Computed values

compound & space group & system & theory & remark & result \\
\hline
β-Si3N4 & - & Au at an interstitial site (Au_i), charge -2, spin 1/2, about Cs symmetry, nucleus: Si with 4 N at 1.78 to 1.89 Å and 1 Si at 2.47 Å, with the most spin, mean of 2 alike & DD-PBE0 on HSE06 geometries & this charge is never the stable one & local spin population from Voronoi analysis 0.225 electrons \\
gaseous SnH3(NH2)⁻ & - & doublet, anion of: amidotrihydridotin & ωB97X-D3(BJ) & the ion is at best metastable & zero-point energy EZP 1.121 eV; harmonic frequency of the softest vibrational mode 76 cm⁻¹; harmonic wavenumber of the highest-frequency mode 3527 cm⁻¹ \\
gaseous BMe2(NMe3) & - & name: dimethyl(trimethylamine)boron & B2GP-PLYP-D3(BJ)//ωB97X-D3(BJ) & not checked against measurements & vertical IP 5.03 eV; ionization energy (adiabatic) 4.13 eV \\
C2H5 on Ru(10-11) & - & 0.93 nm² cell & optB88-vdW//rev-vdW-DF2 & at best metastable in rev-vdW-DF2; a forced packing, past saturation & E_f per adsorbate at 10.8 nm⁻² (average, referenced to CH4(g) and H2(g)) 2.12 eV \\
Co-Al compound CoAl & Pm-3m & unsupported nanowire of diameter 0.45 nm with its axis along [100], made, 4 atoms per repeat, as Al2Co2 & DFT (PBEsol) & - & max. site magnetic moment 0.66 Bohr magnetons; minimum atomic magnetic moment m_min (negative when opposite to the largest moment) -0.03 Bohr magnetons; net magnetic moment per 4-atom cell (sum of atomic moments) 1.26 Bohr magnetons \\
monoclinic HfO2 & P21/c & O vacancy (VO), charge 0, on the O site with 4 Hf at 2.14 to 2.25 Å, atom: O with 4 Hf at 2.11 to 2.29 Å, 2.5 Å from the defect & HSE06 ΔSCF on r²SCAN geometries & such values missed their lab check & O 1s core-level shift relative to the same site in the perfect crystal 0.07 eV; O 1s core-level shift with respect to the site-averaged pristine bulk value 0.32 eV \\
Cl_O in amorphous In-Ga-Zn-O (In:Ga:Zn = 1:2:1) & - & at an O site originally bonded to Ga at 1.95 Å, Ga at 1.98 Å, Zn at 2.03 Å, In at 2.16 Å, Fermi level at the conduction band minimum, against ½Cl2 and ½O2 & HSE06 (relaxed in HSE06) & a learned potential made the glass; not checked against measurements; one site in one model & defect formation energy, q = +1 1.68 eV; defect formation energy, q = -1 2.64 eV \\
loss of one H from SiH3OC(CH3)(CHC(CH3)(O))* to form SiH2OC(CH3)(CHC(CH3)(O))* and H* on Si-terminated CoSi2(111) & - & - & r²SCAN+rVV10//rev-vdW-DF2 & the same calculation in rev-vdW-DF2 missed its lab check; a lower, chelated state may have been missed; the saddle is mainly another motion than the bond's breaking & activation barrier relative to the adsorbed reactant 0.17 eV \\
Sn-doped CaTiO3 perovskite (7 Sn replacing Ti per 8 f.u.) & - & one quasi-random cell, stress-free & DFT (LDA) & not checked against measurements & ΔE vs. 0.125 CaTiO3 (perovskite) + 0.875 CaSnO3 (perovskite) 22.3 meV per formula unit \\
P21/c ZrO2 with 3.12% of the cations replaced by Mg, charge-balanced by O vacancies at 1.56% site concentration & - & clamped to the polar phase's (111) plane at -1% biaxial strain, in its own lowest orientation, one quasi-random Zr31MgO63 cell & HSE06 on r²SCAN+rVV10 geometries & not checked against measurements; the monoclinic phase is strongly distorted & theoretical E_gap (counting any defect levels) 5.42 eV \\
amorphous InGaZnO4 (a-InGaZnO4) & - & Ga atom (bonded to 4 O; 3.97 Å from the defect) at an O vacancy (charge +2; the missing O was bonded to 1 In, 1 Ga and 2 Zn; nearest metals Zn at 2.2 Å, Zn at 2.4 Å, In at 2.4 Å, Ga at 3.0 Å and In at 3.6 Å) & LAK on r²SCAN geometries & such values missed their lab check; a learned potential made the glass; includes a lasting rearrangement of the glass; the sign means little, as η is near 1 & ⁷¹Ga quadrupole coupling C_Q (eQV_zz/h) 25.5 MHz \\
H at the Σ17 (530)[001] symmetric tilt grain boundary in bcc Mo & - & one solute atom per 0.87 nm² & DFT (r2SCAN) & only its sign was checked against measurements & effect of solute on work of separation, per solute atom, Rice-Wang (positive = cohesion-enhancing, negative = embrittling), ground-state solute site on either fracture surface -0.62 eV; ΔW_sep (solute at its lowest-energy fracture-surface site) -0.11 J/m^2 \\